r2SCAN run on AlN (#186), (0001) surface, wurtzite, 19.9 Å slab relaxed in the 1×1 cell, cleaved between planes 1.90 Å apart, Al-terminated on one face and N-terminated on the other (remark: may depend on the slab's thickness) finished: electron work function (on the side cut with Al outermost) = 4.17 eV, electron work function (on the side cut with N outermost) = 5.81 eV
r²SCAN with a full core hole run on a-InGaZnO (In:Ga:Zn = 2:1:1), O atom (neighbours Ga at 1.90 Å (which has 4 O), In at 2.11 Å (5 O), In at 2.21 Å (6 O), Zn at 2.25 Å (5 O); 3.72 Å from the defect) at an O vacancy (charge 0; the missing O was bonded to 2 In, 1 Ga and 1 Zn; nearest metals Ga at 2.2 Å, Zn at 2.2 Å, In at 2.3 Å, In at 2.6 Å and In at 3.0 Å), broadening = 1 eV, energy calibrated to expt. ZnO peak (remark: not checked against measurements; a learned potential made the glass; includes a lasting rearrangement of the glass) finished: O K-edge XAS peak cross-section (1st of 3 peaks) = 1.00 Mb, O K-edge absorption cross section at the 2nd of 3 peaks = 0.88 Mb, peak absorption cross section σ_peak at the oxygen K edge (3rd peak out of 3) = 0.46 Mb
HSE06 on r²SCAN geometries run on Ta2AlC (#194), silicon diffusion via vacancies, substitutional on the Al site, paired with V_Al (remark: not checked against measurements; a hybrid on so coarse a k-mesh is unreliable in a metal; activation energies built on it missed their lab check) finished: migration barrier within the (001) plane = 0.75 eV
ωB97M-V//r²SCAN+rVV10 run on hydroxylated wurtzite ZnO(0001), with 5.6 bridging OH per nm², reaction O-H* + Zn(acac)2 → O-Zn(acac)* + Hacac (first ligand exchange), 1.08 nm² cell (remark: not checked against measurements; the polar slab has an unscreened field) finished: reaction energy ΔE, separated reactants → separated products = -0.10 eV, energy of the adsorbed products relative to the separated reactants, before desorption = -0.95 eV, product desorption energy = 0.85 eV